First-principles data

PBEsol on HSE06 geometries predicts that Si on Zn's site with added H (charge +3; 3.7 Å into the amorphous InGaZn4O7 from the interface; nearest its centre are H at 1.4 Å, Si at 1.4 Å and O at 1.6 Å) in a stack of amorphous HfO2 on amorphous InGaZn4O7 (remark: atoms' shifts narrowly missed their lab check; one small model of the interface; includes a wider rearrangement of the stack) has a defect-induced initial-state ΔE$_{B}$(Ga 2p) for one atom at a distance of 3.6 Å from the defect center of 0.69 eV, a defect-induced initial-state ΔE$_{B}$(O 1s) for one atom at a distance of 3.6 Å from the defect center of 0.58 eV, a defect-induced initial-state ΔE$_{B}$(Zn 2p) for one atom at a distance of 3.9 Å from the defect center of 0.69 eV, a defect-induced initial-state ΔE$_{B}$(O 1s) for one atom at a distance of 4.2 Å from the defect center of 0.69 eV and a defect-induced initial-state ΔE$_{B}$(Zn 2p) for one atom at a distance of 4.4 Å from the defect center of 0.52 eV.